{"formula": "a-InGaZnO4 at a low density of 4.75 g/cm³", "case": "O atom (bonded to 2 In and 1 Ga; 3.21 Å from the defect) at an O vacancy (charge +2; the missing O was bonded to 2 In and 1 Ga; nearest metals Ga at 2.0 Å, In at 2.4 Å, Zn at 2.8 Å, Ga at 2.8 Å and In at 2.8 Å)", "xc": "LAK on r2SCAN geometries", "remark": "such values missed their lab check; a learned potential made the glass; includes a lasting rearrangement of the glass", "¹⁷O quadrupole coupling C_Q (eQV_zz/h) [MHz]": 5.15}
{"formula": "alpha-quartz silica", "case": "K interstitial defect (K_{i}), net magnetization 1 μB (q = 0), 0 μB (q = -1), metastable geometry for q = 0", "xc": "DFT (r2SCAN)", "remark": "one charge is never the lowest (negative U); such values missed their lab check", "spectral width of the emission at T = 0 K (h⁺ capture, initial q = -1) [eV]": 0.62}
{"formula": "diamond cubic silicon", "sg": "Fd-3m, no. 227", "case": "substitutional Se atom (Se_{Si}), defect charge +2, conc. 1E20 cm-3, temp. 300 K, relaxation-time approx., w/o free-carrier scattering", "xc": "PBEsol (partly with r2SCAN force constants) + T-matrix and Boltzmann transport", "remark": "the same calculation in r2SCAN missed its lab check on dopants that give free carriers; from a small supercell, whose images affect the defect strongly", "cut-off frequency below which phonon modes account for 50% of the lattice heat conduction [THz]": 1.5, "Λ_ph at 50% cumulative κ_ph [nm]": 1600}
{"formula": "vacant O site at the 180° domain wall lying in the (010) plane of the polar o-phase (Pca2₁) of HfO2", "case": "tetragonal order parameter of equal sign on both sides, polar layers in registry, charge q = +2, defect at (0.25, 0.25, 0.25) referred to the nonpolar parent cell, O site (CN 4), 53 Å² of wall per defect", "xc": "HSE06 on r2SCAN+rVV10 geometries", "remark": "not checked against measurements; the wall slides freely from some places; uncorrected for its images' field, which can attract the wall", "binding energy between defect and domain wall, E_b > 0 for attraction [eV]": 0.731}
{"formula": "gaseous ZrEtCl2", "case": "name: dichloro(ethyl)zirconium", "xc": "binary-encounter-Bethe (BEB) theory on Hartree-Fock orbitals with an ωB97M-V threshold", "remark": "not checked against measurements; Hartree-Fock's electronic state may differ from DFT's", "total electron-impact ionization cross section Q_ion(50 eV) [Å²]": 15.4, "total electron-impact ionization cross section Q_ion(70 eV) [Å²]": 16.1, "total electron-impact ionization cross section Q_ion(100 eV) [Å²]": 15.5, "total electron-impact ionization cross section Q_ion(200 eV) [Å²]": 12.1, "total electron-impact ionization cross section Q_ion(500 eV) [Å²]": 7.00, "total electron-impact ionization cross section Q_ion(1000 eV) [Å²]": 4.22}
{"formula": "gas-phase ligand exchange WH2Cp2 + Zn(C2H5)2 → WH(C2H5)Cp2 + ZnH(C2H5)", "xc": "transition-state theory with Eckart tunneling on PBE0-D3(BJ)//ωB97X-D3(BJ)", "remark": "not checked against measurements; part of the path wasn't followed, so the barrier may be higher", "base-10 logarithm of the limiting high-pressure rate constant k_∞ in cm³ molecule⁻¹ s⁻¹ at 100 °C": -33.3, "base-10 logarithm of the limiting high-pressure rate constant k_∞ in cm³ molecule⁻¹ s⁻¹ at 200 °C": -29.7, "base-10 logarithm of the limiting high-pressure rate constant k_∞ in cm³ molecule⁻¹ s⁻¹ at 300 °C": -27.3, "base-10 logarithm of the limiting high-pressure rate constant k_∞ in cm³ molecule⁻¹ s⁻¹ at 400 °C": -25.6}
{"formula": "vacancy–impurity complex Si_B–V_N in 2D h-BN (free-standing monolayer)", "xc": "r2SCAN+rVV10", "remark": "the conduction band edge is a weakly bound state; such values missed their lab check", "(+1/+2) charge transition level below the CBM [eV]": 6.79, "(0/+1) charge transition level below the CBM [eV]": 4.58, "(−1/0) charge transition level below the CBM [eV]": 0.95}
{"formula": "interstitial-type H defect near the boundary of non-crystalline HfO2 on non-crystalline InGaZn4O7", "case": "6.4 Å from interface 2 in a-InGaZn4O7, bonded to 1 O for q = +1 and to 1 Ga for q = -1", "xc": "TASK", "remark": "one site in one model; a metastable level in HSE06; the glass itself may hold the carrier; the same calculation in HSE06 missed its lab check", "(0/-1) charge transition level above the a-InGaZn4O7 VBM [eV]": 0.68}